First-principles data

r2SCAN+rVV10 gives GaC (space group C2) a mean atomic volume of 13.8 A^3/atom.
r2SCAN+rVV10 predicts that WMo2O7 (space group P212121) has a mean atomic volume of 11.3 A^3/atom.
r2SCAN predicts that Gd2Zn2O5 (space group C2221) has a mean atomic volume of 14.4 A^3/atom.
r2SCAN gives Y7Ge (space group Cmcm) a mean atomic volume of 31.1 A^3/atom.
r2SCAN gives Gd2NbO5 (space group P4/n) a mean atomic volume of 12.1 A^3/atom.
r2SCAN+rVV10 gives TiSn3Sb5 (space group C2/m) a mean atomic volume of 26.4 A^3/atom.
r2SCAN gives Ca3RuO5 (space group Cc) a mean atomic volume of 13.2 A^3/atom.
r2SCAN+rVV10 predicts that Y2Zn2Se5 (space group P-4m2) has a mean atomic volume of 24.0 A^3/atom.
r2SCAN gives BaCo4Pt2 (space group P-3) a mean atomic volume of 17.4 A^3/atom.
r2SCAN gives La4O5 (space group P2/m) a mean atomic volume of 19.2 A^3/atom.
r2SCAN+U predicts that Ge3MoO6 (space group P-1) has a mean atomic volume of 12.8 A^3/atom.
r2SCAN+rVV10 gives MoSe3 (space group P-1) (no spin) a mean atomic volume of 20.8 A^3/atom.
r2SCAN+rVV10 gives ordered AlGe0.5Si0.5Te3 (space group P1) a mean atomic volume of 33.9 A^3/atom.
r2SCAN+rVV10 gives BiSnGeO5 (space group P4/mmm) a mean atomic volume of 14.7 A^3/atom.
r2SCAN gives Co14Ni (space group P42/mnm) a mean atomic volume of 10.9 A^3/atom.
r2SCAN predicts that In2Al (space group P4/mbm) has a mean atomic volume of 23.6 A^3/atom.
r2SCAN+rVV10 gives ScCoNi3As4 (space group Pm) a mean atomic volume of 14.6 A^3/atom.
r2SCAN+U+rVV10 gives CoMoF7 (space group P1) a mean atomic volume of 12.8 A^3/atom.
r2SCAN+rVV10 gives V4SiAs4 (space group Pmmn) a mean atomic volume of 14.6 A^3/atom.
r2SCAN gives Mg3IrO5 (space group C2/m) a mean atomic volume of 10.3 A^3/atom.
r2SCAN gives LiMgNi2Ti8N12 (space group C2/m) a mean atomic volume of 10.2 A^3/atom.
r2SCAN+U gives SrLaCoSbO6 (space group Pc) a mean atomic volume of 12.8 A^3/atom.
r2SCAN+rVV10 gives Na4AlNH4 (space group R3m) a mean atomic volume of 12.2 A^3/atom.
r2SCAN+U predicts that MgScGaO4 (space group P4122) has a mean atomic volume of 11.1 A^3/atom.
r2SCAN gives Mo2CoNiPt3 (space group Imm2) a mean atomic volume of 14.2 A^3/atom.
r2SCAN predicts that Nb4Ge3 (space group I-43d) has a mean atomic volume of 17.1 A^3/atom.
r2SCAN+rVV10 predicts that B2O2S (space group C2) has a mean atomic volume of 13.7 A^3/atom.
r2SCAN predicts that Sr4O2(SO4)S (space group P1) has a mean atomic volume of 18.0 A^3/atom.
r2SCAN predicts that RbNaZn2Se3 (space group P212121) (spin polarization neglected) has a mean atomic volume of 26.3 A^3/atom.
r2SCAN+U gives KMnO2 (space group Cmcm) a mean atomic volume of 17.2 A^3/atom.
r2SCAN predicts that CsIrZnH6 (space group Pnma) (spin polarization neglected) has a mean atomic volume of 12.0 A^3/atom.
r2SCAN+rVV10 gives CuSc2TeO6 (space group Cm) a mean atomic volume of 11.9 A^3/atom.